DFT results

Within r²SCAN, La₂Rh₂CuGe₃ (Amm2, no. 38) is found to have an average Bader charge of La of 1.54 e, an average Bader charge of Rh of -0.65 e, an average Bader charge of Cu of -0.49 e and an average Bader charge of Ge of -0.43 e.